Simulation summary

According to r2SCAN+rVV10, a lone W adatom on the Ta-alloyed Cu(111) surface, with Ta in 25% of top-layer sites (remark: a lower site may have been missed; the adatom is metastable, as it's lower once it enters or rearranges the surface; the adatom is partly embedded, or the surface buckles under it; the added element's arrangement is assumed) has an exchange-reaction energy with a surface atom of -2.456 eV.